Computed values

HSE06+D3(BJ) gives Sb replacing Se (site 4 of 5) in VMo3S3Se5 in #156 (on 1 of 15 sublattice sites) (remark: doubtful: it includes the strain energy of another functional's geometry) a substitution energy of 2.23 eV.
SG4 predicts that Si replacing In (next to 3 As and 1 Sb) in In8As7Sb in #115 (on 1 of 16 sublattice sites) (remark: doubtful: it includes the strain energy of another functional's geometry) has a substitution energy of 0.97 eV.
DFT-PBEsol gives In replacing Ge in Cd2BaLi2Ge2 in #166 (on 1 of 8 sublattice sites) a substitution energy of 0.60 eV.
DFT-PBEsol predicts that Zn replacing Ge in α-quartz germanium oxide in #152 (on 1 of 9 sublattice sites) has a substitution energy of 5.40 eV.
DFT (r2SCAN) predicts that Pt replacing W in tetragonal tungstic oxide in #129 (on 1 of 8 sublattice sites) has a substitution energy of 9.93 eV.
DFT (r2SCAN) gives Ni replacing Au in AuMg3 in #157 (on 1 of 18 sublattice sites) (remark: doubtful: it includes the strain energy of another functional's geometry) a substitution energy of 1.51 eV.
DFT (r2SCAN) predicts that Ga replacing B in Pt3B in #17 (on 1 of 8 sublattice sites) has a substitution energy of 0.80 eV.
PET-OMAD-S (machine-learned potential) predicts that Ru replacing Ge in Cr3Si-type V3Ge (on 1 of 8 sublattice sites) has a substitution energy of 0.51 eV.
DFT (r2SCAN) gives Mn replacing W in CoWZrSi2 in #119 (on 1 of 5 sublattice sites) (remark: doubtful) a substitution energy of -1.47 eV.
rVV10 predicts that Bi substituting for Re (next to 4 S and 2 Se) in MoReS3Se in Pmm2 (1 in 4) has a substitution energy of 2.63 eV.
SevenNet-0 (machine-learned potential) predicts that Au replacing Sn in Sn2Sr3O7 in #63 (on 1 of 4 sublattice sites) (remark: doubtful: the cell's symmetry or starting geometry may have kept it from a lower structure) has a substitution energy of 5.86 eV.
hybrid DFT (HSE06) predicts that Bi replacing Zn (site 2 of 6) in Zn6CdS7 in #160 (on 1 of 18 sublattice sites) (remark: doubtful: it includes the strain energy of another functional's geometry) has a substitution energy of 3.35 eV.
r2SCAN+D3(BJ) gives Pd substituting for Nb (site 2 of 2) in NbSe2 in P63/mmc (1 in 16) (remark: doubtful: the cells may differ in a second way, such as a distortion that only some of them made, so their differences needn't come from the stated change) a substitution energy of 2.22 eV.
DFT (r2SCAN) predicts that Ge replacing Al (9-fold site) in Al16Rh7Ti6 in #225 (on 1 of 16 sublattice sites) has a substitution energy of 0.04 eV.
hybrid DFT (HSE06) predicts that Nb replacing Ta in tantalum dioxide fluoride (TaO2F) in #74 (on 1 of 8 sublattice sites) has a substitution energy of 0.71 eV.
TM gives Na replacing In in ZB indium(III) arsenide (on 1 of 16 sublattice sites) a substitution energy of 1.69 eV.
PET-OMAD-S (machine-learned potential) gives La replacing Sr in Ga2Ca2Sr in #127 (on 1 of 6 sublattice sites) a substitution energy of -0.19 eV.
PET-OMat-S (machine-learned potential) gives Ru substituting for Fe (next to 3 Fe and 5 Si) in Fe11Si5 in Pm-3m (1 in 22) a substitution energy of 0.12 eV.
MS-B86bl predicts that Au replacing Mg in wolframite-type magnesium molybdate in #13 (on 1 of 4 sublattice sites) (remark: doubtful: it includes the strain energy of another functional's geometry) has a substitution energy of 7.62 eV.
DFT (r2SCAN) predicts that Na replacing Sr in CaSrGe in #157 (on 1 of 9 sublattice sites) has a substitution energy of 1.11 eV.
hybrid DFT (HSE06) gives Sb replacing Te (site 4 of 6) in Ge3Bi2Te6 in #8 (on 1 of 18 sublattice sites) (remark: doubtful: it includes the strain energy of another functional's geometry) a substitution energy of 0.49 eV.
MACE-MPA-0 (machine-learned potential) predicts that Co substituting for Mn in MnNi3 in P63/mmc (1 in 6) has a substitution energy of 0.46 eV.
PET-MAD-S 1.6+D3(BJ) (machine-learned potential) gives Br replacing S in Ag3SbS2Se2 in #5 (on 1 of 8 sublattice sites) a substitution energy of -0.50 eV.
MACE-MPA-0 (machine-learned potential) predicts that Al replacing Ni (8-fold site) in Ni5Si3 in #193 (on 1 of 20 sublattice sites) has a substitution energy of 1.45 eV.
r2SCAN+rVV10 predicts that Ag substituting for Mg (site 5 of 7) in Mg14ZrAl in Amm2 (1 in 28) has a substitution energy of -0.28 eV.
r2SCAN+SOC gives In replacing Ga in GaHf2C in #194 (on 1 of 8 sublattice sites) (remark: doubtful: it includes the strain energy of another functional's geometry) a substitution energy of 0.28 eV.
DFT (r2SCAN) predicts that N replacing O (next to 4 Eu) in europium stannate pyrochlore (on 1 of 28 sublattice sites) (remark: doubtful: it includes the strain energy of another functional's geometry) has a substitution energy of 5.38 eV.
DFT (r2SCAN) gives Pt replacing Ag in CuAgAsO4 in #82 (on 1 of 4 sublattice sites) a substitution energy of 1.47 eV.
AM05 predicts that K replacing La (15-fold site) in Sn2PtLa in #11 (on 1 of 8 sublattice sites) (remark: doubtful: it includes the strain energy of another functional's geometry) has a substitution energy of 2.36 eV.
hybrid DFT (HSE06) predicts that Zn replacing Cu in 2H-copper(I) aluminate (on 1 of 8 sublattice sites) (remark: doubtful: it includes the strain energy of another functional's geometry) has a substitution energy of 1.10 eV.
DFT-PBEsol gives Zn replacing Sb in Cs3SbTe3 in #160 (on 1 of 4 sublattice sites) a substitution energy of 0.50 eV.
DFT (r2SCAN) predicts that Cd substituting for Nb in beta-Nb2C in P-31m (1 in 18) has a substitution energy of 3.47 eV.